Compound; System; Functional; Remark; Result
wurtzite GaN with Ca on 8.33% of the cation sites and Zr on 8.33% of the cation sites; (0001) film at 0% biaxial strain, one quasi-random Ga40Ca4Zr4N48 cell; r2SCAN+rVV10; -; "volume per cation site 24.14 Å3; c/a ratio 1.601; mean u parameter 0.3819; mean of the two in-plane normal stresses (positive in tension) 0.0 GPa"
Sn-doped Pbcn Hf₀.₅Zr₀.₅O₂ (12.5 cat.% Sn); zero stress, one Hf₁₄Zr₁₄Sn₄O₆₄ special quasirandom structure (SQS); r2SCAN+rVV10; -; volume per cation site 36.46 Å3
tetragonal (P42/nmc) phase of Hf₀.₅Zr₀.₅O₂ doped with Lu on 6.25% of cation sites, with 1.56% of the O sites vacant for charge compensation; coherent with the (111) plane of the polar phase at 0% biaxial strain, in its own most stable orientation, one SQS supercell (Hf₁₅Zr₁₅Lu₂O₆₃); r2SCAN+rVV10; -; "volume per cation site 33.36 Å3; mean of the two in-plane normal stresses (positive in tension) 0.3 GPa"
wurtzite GaN; (0001) film at +2% biaxial strain, uniform polarization reversal through the layered hexagonal structure; r2SCAN+rVV10; -; "volume per cation at the transition state 22.08 Å3; saddle-point c/a ratio 1.499; calculated band-gap energy (at the transition state) 2.11 eV"
polar orthorhombic ZrO₂ (space group 29) with cation-site Gd at 6.25% and compensating O vacancies on 1.56% of the O sublattice; (111) film with ε_xx = ε_yy = 0% in the film plane, one Zr₃₀Gd₂O₆₃ SQS supercell, all polar units switched together via the tetragonal phase; r2SCAN+rVV10; 4f levels left out; "volume per cation at the transition state 34.37 Å3; calculated band-gap energy (at the transition state) 4.19 eV"
polar orthorhombic (Pca21) ZrO2 with Ga on 6.25% of the cation sites and Ta on 6.25% of the cation sites; stress-free, one quasi-random Zr28Ga2Ta2O64 cell, uniform polarization reversal with the polar and spacer layers swapping roles; r2SCAN+rVV10; "the band's highest image may be no saddle; another path to the same state is lower"; "volume per cation at the transition state 36.05 Å3; calculated band-gap energy (at the transition state) 4.60 eV"
zinc- and hafnium-codoped wurtzite AlN, with 8.33% and 8.33% of cation sites occupied, respectively; (0001) thin film under 0% biaxial strain, one quasirandom Al₄₀Zn₄Hf₄N₄₈ supercell; r2SCAN+rVV10; -; "volume per cation site 21.67 Å3; c/a ratio 1.584; mean u parameter 0.3852; mean of the two in-plane normal stresses (positive in tension) 0.0 GPa"
antipolar orthorhombic (Pbca) ZrO2 with Zn on 6.25% of the cation sites and compensating vacancies on 3.12% of the O sites; stress-free, one quasi-random Zr30Zn2O62 cell; r2SCAN+rVV10; -; volume per cation site 33.59 Å3
Mg-substituted ZnO in the zinc blende structure, with a Mg cation site fraction of 25%; zero stress, one Zn₃₆Mg₁₂O₄₈ special quasirandom structure (SQS); r2SCAN+rVV10; -; volume per cation site 23.40 Å3
ZrO₂ in the tetragonal P42/nmc structure with Nb replacing 6.25% of the cations and N replacing 3.12% of the anions; zero stress, one Zr₃₀Nb₂O₆₂N₂ special quasirandom structure (SQS); r2SCAN+rVV10; -; volume per cation site 33.60 Å3
calcium- and zirconium-codoped wurtzite AlN, with 16.7% and 16.7% of cation sites occupied, respectively; (0001) thin film under -1% biaxial strain, one quasirandom Al₃₂Ca₈Zr₈N₄₈ supercell; r2SCAN+rVV10; -; "volume per cation site 24.12 Å3; c/a ratio 1.589; mean u parameter 0.3856; mean of the two in-plane normal stresses (positive in tension) -2.8 GPa"
Al₀.₇₅Sc₀.₂₅N (wurtzite), Ga content 16.7% of cation sites; (0001) thin film under +2% biaxial strain, one quasirandom Al₂₈Sc₁₂Ga₈N₄₈ supercell; r2SCAN+rVV10; -; "volume per cation site 23.22 Å3; c/a ratio 1.503; mean u parameter 0.3979; mean of the two in-plane normal stresses (positive in tension) 6.4 GPa"
Mg:ZrO₂ in the antipolar Pbca phase, 3.12 cation% Mg, with compensating V_O on 1.56% of O sites; coherent with the (111) plane of the polar phase at -3% biaxial strain, in its own most stable orientation, one SQS supercell (Zr₃₁MgO₆₃); r2SCAN+rVV10; -; "volume per cation site 32.64 Å3; mean of the two in-plane normal stresses (positive in tension) -11.2 GPa"
GaN (wurtzite), Sc content 8.33% of cation sites; (0001) thin film, -3% epitaxial strain, one Ga₄₄Sc₄N₄₈ SQS supercell, lowest unconstrained path found for ferroelectric switching of 48 f.u.; r2SCAN+rVV10; -; "volume per cation at the transition state 22.73 Å3; saddle-point c/a ratio 1.746; calculated band-gap energy (at the transition state) 2.56 eV"
polar orthorhombic Hf₀.₅Zr₀.₅O₂ (space group 29) with cation-site Ba at 3.12% and compensating O vacancies on 1.56% of the O sublattice; unstressed, one Zr₁₆Hf₁₅BaO₆₃ SQS, uniform polarization inversion, polar → tetragonal → reversed polar; r2SCAN+rVV10; -; "volume per cation at the transition state 34.03 Å3; calculated band-gap energy (at the transition state) 4.25 eV"
polar orthorhombic HfO₂ (space group 29) with cation-site Ca at 3.12% and compensating O vacancies on 1.56% of the O sublattice; (111) thin film, in-plane biaxial strain -3%, one Hf₃₁CaO₆₃ quasirandom supercell, homogeneous ferroelectric switching along the polar/spacer layer-exchange path; r2SCAN+rVV10; -; "volume per cation at the transition state 32.94 Å3; calculated band-gap energy (at the transition state) 4.27 eV"
zb-GaN:Sr,Ti with Sr on 12.5% and Ti on 12.5% of cation sites; zero stress, one Ga₃₆Sr₆Ti₆N₄₈ special quasirandom structure (SQS); r2SCAN+rVV10; -; volume per cation site 24.76 Å3
Ca/V co-substituted AlN in the layered hexagonal phase, kept flat, with cation-site fractions of 4.17% and 2.08%, respectively; zero stress, one Al₄₅Ca₂VN₄₈ special quasirandom structure (SQS); r2SCAN+rVV10; -; "volume per cation site 19.92 Å3; c/a ratio 1.258"
polar orthorhombic ZrO₂ (space group 29) with cation-site Ba at 6.25% and compensating O vacancies on 3.12% of the O sublattice; (111) thin film under 0% biaxial strain, one quasirandom Zr₃₀Ba₂O₆₂ supercell; r2SCAN+rVV10; -; "volume per cation site 34.53 Å3; average anion off-centering along the polar direction, relative to the fluorite sites 0.297 Å; mean of the two in-plane normal stresses (positive in tension) -0.2 GPa"
polar orthorhombic (Pca21) HfO2 with In on 3.12% of the cation sites and Nb on 3.12% of the cation sites; stress-free, one quasi-random Hf30InNbO64 cell, uniform polarization reversal through the tetragonal structure; r2SCAN+rVV10; -; "volume per cation at the transition state 33.24 Å3; calculated band-gap energy (at the transition state) 3.82 eV"
Ca/Ta co-substituted GaN in the layered hexagonal phase, kept flat, with cation-site fractions of 16.7% and 8.33%, respectively; zero stress, one Ga₃₆Ca₈Ta₄N₄₈ special quasirandom structure (SQS); r2SCAN+rVV10; -; "volume per cation site 24.01 Å3; c/a ratio 1.334"
zinc- and tungsten-codoped wurtzite AlN, with 6.25% and 2.08% of cation sites occupied, respectively; zero stress, one Al₄₄Zn₃WN₄₈ special quasirandom structure (SQS); r2SCAN+rVV10; -; "volume per cation site 21.08 Å3; c/a ratio 1.599; mean u parameter 0.3825"
GaN (wurtzite), Gd content 16.7% of cation sites; (0001) thin film under +1% biaxial strain, one quasirandom Ga₄₀Gd₈N₄₈ supercell; r2SCAN+rVV10; -; "volume per cation site 24.99 Å3; c/a ratio 1.573; mean u parameter 0.3850; mean of the two in-plane normal stresses (positive in tension) 3.2 GPa"
lithium- and titanium-codoped wurtzite AlN, with 4.17% and 8.33% of cation sites occupied, respectively; σ = 0, Al₄₂Ti₄Li₂N₄₈ SQS (one configuration), lowest path found for P reversal of 48 f.u., no constraint on the path; r2SCAN+rVV10; -; "volume per cation at the transition state 21.46 Å3; saddle-point c/a ratio 1.606; calculated band-gap energy (at the transition state) 2.55 eV"
Y/Nb co-doped tetragonal ZrO₂ (P42/nmc) with 6.25% Y and 6.25% Nb on the cation sites; coherent with the (001) plane of the polar phase at 0% biaxial strain, in its own most stable orientation, one SQS supercell (Zr₂₈Y₂Nb₂O₆₄); r2SCAN+rVV10; -; "volume per cation site 34.02 Å3; mean of the two in-plane normal stresses (positive in tension) 0.6 GPa"
zinc blende Ga0.75Sc0.25N with Lu on 16.7% of the cation sites; stress-free, one quasi-random Ga28Sc12Lu8N48 cell; r2SCAN+rVV10; -; volume per cation site 25.67 Å3
O-substituted wurtzite Al₀.₆₇Sc₀.₃₃N (anion-site fraction 12.5%) with compensating cation vacancies (cation-site fraction 4.17%); zero stress, one Al₃₀Sc₁₆N₄₂O₆ special quasirandom structure (SQS); r2SCAN+rVV10; -; "volume per cation site 22.97 Å3; c/a ratio 1.516; mean u parameter 0.4042"
tetragonal P42/nmc HfO₂ with Ti substituting 12.5% of the cations; zero stress, one Hf₂₈Ti₄O₆₄ special quasirandom structure (SQS); r2SCAN+rVV10; the tetragonal cell is distorted, and is tetragonal only on average; volume per cation site 32.93 Å3
polar orthorhombic ZrO₂ (space group 29) with cation-site Y at 6.25% and compensating O vacancies on 1.56% of the O sublattice; (001) thin film under -2% biaxial strain, one quasirandom Zr₃₀Y₂O₆₃ supercell; r2SCAN+rVV10; -; "volume per cation site 33.35 Å3; average anion off-centering along the polar direction, relative to the fluorite sites 0.282 Å; mean of the two in-plane normal stresses (positive in tension) -9.4 GPa"
Hf₀.₅Zr₀.₅O₂ in the tetragonal P42/nmc structure with Gd replacing 6.25% of the cations and F replacing 3.12% of the anions; zero stress, one Hf₁₅Zr₁₅Gd₂O₆₂F₂ special quasirandom structure (SQS); r2SCAN+rVV10; -; volume per cation site 33.80 Å3
wurtzite Al0.67Sc0.33N with Zn on 12.5% of the cation sites and compensating vacancies on 4.17% of the N sites; stress-free, one quasi-random Al26Sc16Zn6N46 cell, lowest unconstrained path found for polarization reversal in 48 formula units; r2SCAN+rVV10; -; "volume per cation at the transition state 22.35 Å3; saddle-point c/a ratio 1.254; calculated band-gap energy (at the transition state) 0.88 eV"
tetragonal (P42/nmc) ZrO2 with Y on 12.5% of the cation sites and compensating vacancies on 3.12% of the O sites, with the dopants filling adjacent cation planes in turn, normal to the polar phase's c axis; stress-free, Zr28Y4O62 cell; r2SCAN+rVV10; -; volume per cation site 33.97 Å3